DFT results

Crystal	Space group	Method	Result	observed
tin ditelluride	I4/mcm	r2SCAN+rVV10	volumetric mass density 6.58 g/cm³; decomposition energy ΔE_d (compound minus competing phases) 90 meV/atom; crystal binding energy relative to isolated atoms 2.93 eV per atom; electronic DOS g(E_F) 0.07 per eV per atom	-
Sr₂H₃I	P3̄m1	r²SCAN	volumetric mass density 4.25 g/cm³; decomposition energy ΔE_d (compound minus competing phases) 2 meV/atom; crystal binding energy relative to isolated atoms 2.99 eV per atom	-
Pu2Rh2Bi	P4/mbm	r2SCAN+rVV10	volumetric mass density 13.98 g/cm³; decomposition energy ΔE_d (compound minus competing phases) 19 meV/atom; crystal binding energy relative to isolated atoms 4.95 eV per atom; electronic DOS g(E_F) 1.15 per eV per atom	-
WC-type vanadium mononitride	-	r²SCAN	volumetric mass density 6.36 g/cm³; decomposition energy ΔE_d (compound minus competing phases) -188 meV/atom; crystal binding energy relative to isolated atoms 6.09 eV per atom; electronic DOS g(E_F) 0.10 per eV per atom	VN (NaCl type, Fm-3m): cohesive energy 6.24 eV per atom; VN (face-centred cubic, Fm-3m): density 6.13 g/cm³